Simulation summary

* NiAs-type SnCu: r2SCAN electronic DOS in a window of about ±0.2 eV centered on the Fermi energy 0.298 states/eV per atom, mean Fermi speed 11.73 10⁵ m/s
* B2 PtAl: PBE electronic DOS in a window of about ±0.2 eV centered on the Fermi energy 0.341 states/eV per atom